crystal	symmetry	functional	average distance from the Y site to its 9 nearest neighbors [Å]
YAs3O8	Cm	GGA-PBEsol	2.425